Simulation summary

compound	system	theory	remark	classical hole capture barrier at charge -3 from the configuration coordinate diagram [eV]	Marcus barrier for hole capture in charge state -3 [eV]
baddeleyite-type hafnium(IV) oxide	V_{Hf}, total magnetic moment 0 μB for q = -2 and 1 μB for q = -3, metastable configuration at q = -3	HISS	one charge is never the lowest (negative U); a lower electronic state was found; the carrier changes its orbital on the way; one vibration describes it poorly; the host also self-traps holes; such barriers missed their lab check, and real ones can be far lower	0.54	0.11